LaSeCl (Pmmn)
functional: DFT-LDA
remark: without LO-TO splitting
highest phonon wavenumber at q = 0 (without LO–TO splitting): 204 cm⁻¹

LaCoPoO6 (P312)
functional: GGA-PBEsol
remark: doubtful
hole conductivity effective mass (directional harmonic mean): 2.705 m₀